Computed values

[HSE06 ΔSCF on r2SCAN+rVV10 geometries] α-cristobalite SiO2(101) surface with 4.9 single silanol groups per nm², C atom (in C13H17HfO; bonded to H, 2 C and Hf; one of 8 alike) of the adsorbed product of the step O-H* + Hf(MeCp)2Me(OMe) → O-Hf(MeCp)2(OMe)* + CH4, coverage 0.61 per nm² (remark: not checked against measurements; the product may have lower forms): core-level C 1s binding-energy shift (relative to C bonded to H, 2 C and Hf in gaseous Hf(MeCp)2Me(OMe), 1.42, 1.42 and 2.50 Å from its heavy neighbours) = 0.37 eV